Simulation summary

With GGA-PBE, we obtain for Ba2SnTiO6 in P4/mmm (+2% uniaxial strain along [100]) a conduction-band effective mass of 0.29 mₑ.

Calculations on ZrTi3O8 in Cmmm (+4.5% shear strain between [100] and [010]) with GGA-PBE yield a conduction-band effective mass of 0.94 mₑ.